Computed values

Al₂MgSe₄ (I4̄2m), Br dopant on a Se site, site fraction 1/20
functional: LDA
remark: doubtful: it includes the strain energy of another functional's geometry
substitutional energy: 1.07 eV

WYN₃ (R3c), P dopant on a N site, site fraction 1/24
functional: HSE06
calculated largest energy gap near the Fermi level: 1.989 eV
calculated highest occupied to lowest unoccupied eigenvalue gap: 1.989 eV

VIrCoGa (F-43m), neutral Ga vacancy, 32-atom cell, from the pure elements
functional: MACE-MPA-0 (machine-learned potential)
ΔE_f: 1.69 eV

RhIr (Pmmn), (001) face, film thickness 10.8 Å
functional: r²SCAN+SOC
vacuum work function: 4.46 eV

LiRbO (Pnma), (100) face, film thickness 9.7 Å
functional: PBEsol
ionization potential: 2.44 eV

Sn₃TiS₅Se₃ (P1), neutral S monovacancy (site 3 of 5), supercell size: 24 atoms
functional: optB86b-vdW
electronic DOS in a window of about ±0.4 eV centered on the Fermi energy: 0.229 states/eV per atom

InCu (I4/m), (100) face, film thickness 14.1 Å
functional: PBEsol
vacuum work function: 4.18 eV

Co2NiAg (I4/mmm), Li substituting for Ag, 1 in 9
functional: PBEsol+DMFT
largest lasting magnetic moment of any d shell in the paramagnetic regime: 1.493 Bohr magnetons
largest instantaneous d-shell magnetic moment: 1.816 Bohr magnetons

Cd2GeAs4 (Pnma)
functional: LDA
remark: doubtful: it includes the strain energy of another functional's geometry
formation energy from the elements: -0.02 eV per atom

HfPdCu (P4/mmm), (110) surface, 4.7 Å film
functional: HSE06
remark: doubtful: it includes the strain energy of another functional's geometry
specific surface energy: 1.63 J/m^2

Pd2Ga2Cd (P-3m1)
functional: MACE-MPA-0 (machine-learned potential)
average volume per atom: 18.3 A^3/atom

PtCuF₆ (R3̄), (101̄0) face, film thickness 5.8 Å
functional: HSE06
ionization potential: 9.86 eV

Ga₂In₄AsSb₅ (P3m1), neutral Ga-on-Sb antisite (site 4 of 5), supercell size: 36 atoms
functional: r2SCAN
average outward movement of the atoms coordinating the defect site: -0.179 Å
maximum displacement of a host atom from its unrelaxed position: 0.205 Å

ordered In₀.₅Al₀.₅P₀.₂₅Sb₀.₇₅ (Cm), (010) face, film thickness 8.7 Å
functional: LDA
EA: 4.13 eV

AlGa₂YN₄ (Pmm2)
functional: PBEsol
average volume per atom: 12.5 A^3/atom

CdCaBaAs₂ (Cmc2₁), (110) face, film thickness 8.6 Å
functional: r2SCAN
specific surface energy: 0.87 J/m^2

SnPbMgS₃ (P3m1)
functional: PBEsol
formation energy from the elements: -0.79 eV per atom

TaSi2C3 (Cmc21), (010) surface, 8.5 Å film
functional: HSE12s
electronic DOS in a window of about ±0.2 eV centered on the Fermi energy: 0.357 states/eV per atom

Ta2Pd18In3Ga (I4/mmm)
functional: r2SCAN
average volume per atom: 15.5 A^3/atom

Ga₃PSb₂ (Pmm2), As dopant on a Sb site (site 3 of 3), site fraction 1/8
functional: r2SCAN
substitutional energy: -0.34 eV

SnAu₂Ba₂ (C2/m)
functional: r2SCAN
a: 8.136 Å
b lattice parameter: 9.611 Å
c: 4.854 Å
calculated density: 8.582 g/cc
mean nearest-neighbour distance: 3.111 Å
average distance between Ba and its 15 nearest neighbours: 3.745 Å

Pd₉Cr₂Sb (P4/mmm), neutral Pd monovacancy (site 1 of 4), supercell size: 24 atoms
functional: HSE06
electronic DOS in a window of about ±0.4 eV centered on the Fermi energy: 0.451 states/eV per atom
spin polarization ratio near the Fermi energy: 13.85 %
total magnetic moment per cell: 14.47 Bohr magnetons
maximum spin magnetic moment on a single atom: 3.606 Bohr magnetons

RhV (P4/mmm), (101) face, film thickness 6.5 Å
functional: r²SCAN+rVV10
remark: doubtful: it includes the strain energy of another functional's geometry
specific surface energy: 2.84 J/m^2

In3GaAl2P6 (Cm), neutral P vacancy (site 6 of 6), 36-atom cell, from the pure elements
functional: WC
remark: doubtful: it includes the strain energy of another functional's geometry
ΔE_f: 2.84 eV

Ni₂TiNa₂S₄ (C2/m), (010) face, film thickness 5.2 Å
functional: HSE06
net spin moment: 0.30 Bohr magnetons per atom

Zn₂CdSe₃ (Cc), (010) face, film thickness 18.4 Å
functional: HSE06
calculated lowest direct bandgap: 2.261 eV

Ni₂Zr₂GeSb (Fdd2), Ta dopant on a Zr site, site fraction 1/8
functional: BEEF-vdW
electronic DOS in a window of about ±0.4 eV centered on the Fermi energy: 0.480 states/eV per atom

VMo2 (I4/mmm), (001) surface, 13.8 Å film
functional: MVS
vacuum work function: 3.91 eV

Al₂CrNb₃C₂ (P3m1)
functional: r2SCAN
electronic DOS in a window of about ±0.4 eV centered on the Fermi energy: 0.442 states/eV per atom

Nb₃Ta₁₀ (P1̄), (010) face, film thickness 10.8 Å
functional: HSE06
vacuum work function: 3.85 eV

PdZrGe (P2₁/m)
functional: r2SCAN
average volume per atom: 17.1 A^3/atom

Y₃C₂ (R3̄m), (112̄0) face, film thickness 7.2 Å
functional: vdW-DF3-opt2
electronic DOS in a window of about ±0.2 eV centered on the Fermi energy: 0.394 states/eV per atom